Calculated properties

| compound | symmetry | system | method | remark | density of states N(E) averaged over approximately EF ± 0.2 eV [states/eV per atom] |
|---|---|---|---|---|---|
| Fe2MnGeN | I4/mcm | - | PBEsol | not the ground state; doubtful | 0.817 |
| Ti5Ni7 | P-3m1 | (10-10) facet, 8.2 Å thick film | HSE06 | - | 0.652 |
| TaW5 | C2/m | (110) facet, 9.0 Å thick film | PBEsol | - | 0.803 |
| TiRhCu2 | I4/mmm | (100) facet, 7.1 Å thick film | PBEsol | - | 0.658 |
| Hf2VC3 | I4/mmm | (001) facet, 13.3 Å thick film | optB88-vdW | - | 0.330 |
| Fr2NbBr6 | Fm-3m | (110) facet, 7.6 Å thick film | PBEsol | - | 1.319 |
| YbAuSb | P63mc | (10-10) facet, 8.1 Å thick film | PBEsol | doubtful: the average over energy may be far from the value at the Fermi level itself, and can even change the other way | 3.684 |
| CaPdCuGa2 | I-4m2 | (100) facet, 4.2 Å thick film | HISS | - | 0.443 |